At the LDA level, a sheet of Hf3TiSe8 (remark: doubtful) shows a workfunction of 5.48 eV.
At the PBE level, a two-dimensional structure of tungsten telluride (+4% in-plane uniaxial strain perpendicular to the shortest lattice vector, other dimensions fixed) shows a workfunction of 4.45 eV.
According to LAK, a two-dimensional structure of vanadium tribromide (+1.5% in-plane biaxial strain) (remark: doubtful: the run may have ended in a false, metastable or unconverged electronic or spin state) has a workfunction of 6.03 eV.
According to AM05, a two-dimensional structure of zirconium(IV) telluride has a workfunction of 4.80 eV.
According to LDA, a two-dimensional structure of Zr2HfSnTe8 has a workfunction of 5.42 eV.
According to r2SCAN, a two-dimensional structure of Nb2SSe3 (remark: doubtful) has a workfunction of 5.85 eV.
At the PBE level, a sheet of NbS2 (on the lattice of VS2) shows a workfunction of 5.94 eV.
According to LDA, a two-dimensional structure of tantalum(IV) telluride has a workfunction of 4.71 eV.
According to PBEsol, a two-dimensional structure of Ga2PbGeI2 (remark: doubtful) has a workfunction of 4.80 eV.
At the PBE level, a two-dimensional structure of NbSn3S8 (+1% in-plane biaxial strain) shows a workfunction of 5.95 eV.
According to LDA, a two-dimensional structure of W2Mo2STe7 (remark: doubtful) has a workfunction of 4.68 eV.
According to LDA, a sheet of MoTe2 (+1.5% uniaxial strain in its plane, at right angles to a shortest lattice vector, other dimensions held) has a workfunction of 4.73 eV.
At the r2SCAN level, a two-dimensional structure of SrHfS6 (remark: doubtful) shows a workfunction of 6.18 eV.
At the r2SCAN level, a two-dimensional structure of VSn2S6 shows a workfunction of 6.24 eV.
According to PBEsol, a two-dimensional structure of HfTiSe2Te2 has a workfunction of 5.03 eV.
At the PW91 level, a sheet of GeSSe (-2.4% uniaxial strain in its plane, at right angles to a shortest lattice vector) (remark: doubtful) shows a workfunction of 5.53 eV.
At the HSE06 level, a two-dimensional structure of copper(II) oxide (using the SnO cell parameters) (remark: doubtful: this k-mesh is coarse for a metal) shows a workfunction of 4.65 eV.
At the r2SCAN+D3(BJ)-ATM level, a two-dimensional structure of TiSeTe (remark: doubtful) shows a workfunction of 4.93 eV.
At the revTPSS level, a two-dimensional structure of carbon (+1% in-plane biaxial strain) shows a workfunction of 4.24 eV.
At the PBEsol level, a two-dimensional structure of ferrous bromide (+1% in-plane biaxial strain) shows a workfunction of 5.16 eV.
According to LDA, a sheet of CeTe3 (remark: doubtful) has a workfunction of 4.80 eV.
According to r2SCAN+rVV10, a two-dimensional structure of WMoTe4 has a workfunction of 4.70 eV.
According to LDA, a two-dimensional structure of Nb2Se3Te (remark: doubtful) has a workfunction of 5.65 eV.
According to PBEsol, a two-dimensional structure of TiMoS4 has a workfunction of 6.16 eV.
According to PW91, a sheet of Hf3VSe8 (remark: doubtful) has a workfunction of 5.30 eV.
At the PBE level, a two-dimensional structure of vanadium(IV) selenide (+0.8% in-plane biaxial strain) (remark: not the ground state) shows a workfunction of 5.04 eV.
At the PBE level, a sheet of VTe2 (on the lattice of CrTe2) shows a workfunction of 4.81 eV.
According to PBE+SOC, a two-dimensional structure of CdSiSeTe2 (remark: doubtful) has a workfunction of 4.63 eV.
According to PBEsol, a sheet of Pd2SeTe (on the lattice of Ni2SeTe) (remark: doubtful) has a workfunction of 5.09 eV.
At the revPBE level, a two-dimensional structure of MnCoSeTe (remark: doubtful) shows a workfunction of 4.00 eV.
At the PBEsol level, a two-dimensional structure of ZrSeTe (uniaxial strain of -0.8% in the sheet plane, transverse to the shortest primitive vector) (remark: doubtful) shows a workfunction of 4.97 eV.
According to HSEsol, a two-dimensional structure of HfSnSe4 (+0.5% in-plane biaxial strain) has a workfunction of 6.31 eV.